| Formula | System | Functional | Remark | Length of the new Si-Cl bond in the product (shorter of two) [Å] | Length of the new Si-Cl bond in the product (longer of two) [Å] |
|---|---|---|---|---|---|
| Si(100)-(2×1) slab fully Cl-capped at the dimers, one Cl per dimer atom | etch step (*Si)2SiCl2 + Cl2(g) → (*Si)SiCl3 + *SiCl (Cl2 breaking the Si-Si back bond; once the site has reacted with 1 Cl2), surface unit cell of 1.18 nm² | r2SCAN+rVV10 | includes the strain of a crowded layer | 2.07 | 2.11 |